Formula	Functional	Result
single-atom Si adsorbate on the Ru(10-15) facet	rev-vdW-DF2	shortest adsorbate-to-substrate Si–Ru bond distance 2.42 angstrom
SiCH3 adsorbed on Ru/Si-terminated CsCl-type RuSi(110)	rev-vdW-DF2	shortest adsorbate-to-substrate Si–Ru bond distance 2.32 angstrom; shortest bond between an Si atom of the adsorbate and an Si atom of the surface 2.62 angstrom; C-H bond length of the adsorbed species 1.10 angstrom; C-Si bond length of the adsorbed species 1.87 angstrom